* Si dangling bond (backed by two O and one Si) with P in place of the Si near the interface of SiO2 on Si(001) (model 2), 0.9 Å into the a-SiO2 from interface 1: r²SCAN (remark: one site in one model; shallow levels aren't counted) charge state stable for all Fermi levels in the Si band gap 0.00 e